ZrIrCuAl in F-43m
functional: DFT (LDA)
R(589 nm): 49.51 %
real part of the complex refractive index at 589 nm: 4.091
absorption index k at 589 nm: 2.548
real part of the complex refractive index at 193 nm: 1.706
absorption index k at 193 nm: 2.605